Calculated properties

Zn11Pb (space group I41/amd) by r2SCAN → E_f 0.0 eV atom⁻¹
rhombohedral KPbInMoO₆ (space group R3, No. 146) by r2SCAN → E_f -1.9 eV atom⁻¹
C15 ZrCr₂ (space group Fd3̄m, No. 227) by PBEsol → E_f 0.0 eV atom⁻¹
RaCr2VO6 (space group Cmc21) by r²SCAN+U → E_f -2.6 eV atom⁻¹
orthorhombic Zn₂SnSeSCl₄ (space group Pcca, No. 54) by r²SCAN+rVV10 → E_f -1.1 eV atom⁻¹
trigonal KMn₂FeO₆ (space group P3̄1m, No. 162) by r²SCAN+U → E_f -1.9 eV atom⁻¹
cubic Hf₂RhIr (space group Fm3̄m, No. 225) by r2SCAN → E_f -1.0 eV atom⁻¹
tetragonal Re₄Al₃ (space group I4/mmm, No. 139) by r2SCAN → E_f -0.1 eV atom⁻¹
monoclinic AgCuSiTe₃ (space group Cc, No. 9) by r2SCAN → E_f -0.1 eV atom⁻¹
tetragonal RbBaSnNbO₆ (space group P4/nmm, No. 129) by r2SCAN → E_f -2.6 eV atom⁻¹
monoclinic SrPbCu₄O₄ (space group P2₁/c, No. 14) by r²SCAN+U → E_f -1.2 eV atom⁻¹
TiVFe4Si2 (space group R-3m) by r2SCAN → E_f -0.4 eV atom⁻¹
rhombohedral CuSn₂SbTe₃Se (space group R3m, No. 160) by r2SCAN → E_f -0.2 eV atom⁻¹
orthorhombic Pt₃Sn₂Bi (space group Cmcm, No. 63) by r2SCAN → E_f -0.5 eV atom⁻¹
Cs6Lu8O12(O2)3 (space group P-1) by r2SCAN → E_f -2.8 eV atom⁻¹
LiScPb (space group F-43m) by r2SCAN → E_f -0.4 eV atom⁻¹
trigonal AuSbTe (space group P3m1, No. 156) by r²SCAN+rVV10 → E_f -0.1 eV atom⁻¹
Mg2AgB3 (space group P-3m1) by r2SCAN → E_f -0.1 eV atom⁻¹
Ge5Te3SeS (space group R3m) by r²SCAN+rVV10 → E_f -0.1 eV atom⁻¹
AgCuHgSnTe4 (space group I-4) by r²SCAN+rVV10 → E_f -0.2 eV atom⁻¹
hexagonal In₃PO₄ (space group P6₃, No. 173) by r²SCAN+rVV10 → E_f -1.7 eV atom⁻¹
orthorhombic NbSbO₄ (space group Pna2₁, No. 33) by r²SCAN+rVV10 → E_f -2.4 eV atom⁻¹
cubic LiTaRe₄ (space group F4̄3m, No. 216) by r2SCAN → E_f 0.1 eV atom⁻¹
rhombohedral Sr₇LaTa₆V₂O₂₄ (space group R3, No. 146) by r2SCAN → E_f -3.2 eV atom⁻¹